Calculated properties

LiB6C (Amm2), magnesium substitutional on lithium, substitution level 1/8 by HSE06 (remark: doubtful) -> net spin magnetic moment per cell 0.000 μB, maximum site-projected spin moment 0.000 μB
Sc2RuBi (P4/mmm), Hf substituting for Sc, 1 in 16 by MACE-MPA-0 (machine-learned potential) -> substitution energy E_sub 0.4 eV